formula & system & theory & remark & result \\
\hline
amorphous SiO2 with 4.1 OH/nm² & reaction [C2H3O2]* + Hf(OtBu)4 → OtBu* + [C2H3O2]Hf(OtBu)3 (Hf(OtBu)4 = tetrakis(tert-butoxo)hafnium) at a full inhibitor layer of acetic acid (bound by AcOH + OH* → C2H3O2* + H2O; 3.4 per nm²), lateral cell area: 1.45 nm² & optB88-vdW//r²SCAN+rVV10 & not checked against measurements; an unconfirmed saddle; one patch of a glass that a learned potential made; the slab has a lower form & ETS relative to the separated reactants -0.48 eV; ΔE‡ (from the adsorbed state) 1.10 eV \\
hydrogenated a-SiCN containing 39 atom % H (Si36N22C28H54 supercell) & reaction Si-H + H2O → Si-OH + H2 of one molecule with one Si-H bond, one representative bond, length 1.49 Å, reacting Si center with 1 H and 3 C neighbors, departing H with 1 Si & rev-vdW-DF2 on r²SCAN+rVV10 geometries & barely checked against measurements; the glass is a bond-switching model; probably about 0.2 eV too low, to judge by coupled cluster on molecules & transition-state energy relative to the gas-phase molecule and pristine glass 1.40 eV; E_act with respect to the molecule's most favorable state next to the bond 1.65 eV \\